First-principles data

HfMoGe (Pnma) by r2SCAN+D3(BJ) → density of states N(E) averaged over approximately EF ± 0.4 eV 0.411 states/eV per atom